Calculated properties

GeI2Y2 (R-3m) was studied in hybrid DFT (HSE06), where its calculated smallest direct gap equals 1.04 eV.

Within r2SCAN+rVV10, AsCdCs (P6_3/mmc) is found to have a magnetic moment of 0.00 μ_B/atom.